## CaGa4Ti2 (space group I4/mmm)
HSE06 results
bulk elastic modulus: 89 GPa

## PtPd6Au2 (space group C2/m)
PBEsol results
bulk elastic modulus: 207 GPa